DFT results

formula	case	functional	ground-state Bader charge of Ru [e]	Bader charge on Ru in the core-hole state, including the charge of the hole [e]
bare Ru(0001)	surface Ru atom (bonded to 9 Ru, and to O of the adsorbate; level with the adsorbate-free surface's top heavy atom) beside intact adsorbed EtCOOH, coverage 0.99 per nm²	r2SCAN on r2SCAN+rVV10 geometries	0.14	-0.14
bare RuAl (110) substrate	surface Ru atom (bonded to 6 Al and 4 Ru, and to 2 C of the adsorbate; 0.1 Å above the adsorbate-free surface's top heavy atom; one of 2 alike) beside intact adsorbed pyrrole, surface coverage 1.00 nm⁻²	r2SCAN on r2SCAN+rVV10 geometries	-1.45	-1.36